DFT results

Within r2SCAN+rVV10, a C atom (in a molecule with no bond to the surface; bonded to 3 H and C; one of 3 alike) of intact adsorbed tBuCOOH on α-cristobalite SiO2(101) surface with 4.9 single silanol groups per nm² (adsorption density 0.61 nm⁻²) is found to have a d(C–H) of 1.09 Å, a bond distance R(C–C) of 1.53 Å and a perpendicular height above the outermost heavy atom of the adsorbate-free substrate of 3.8 Å.